| Formula | Symmetry | Functional | Result |
|---|---|---|---|
| Cs2TeBr2F4 | I4/mmm | r2SCAN+rVV10 | volume per atom 30.4 Å3/atom |
| Co2YCaSi4 | Amm2 | r2SCAN | maximum ρλ over the transport axes 34.3 ×10⁻¹⁶ Ω m² |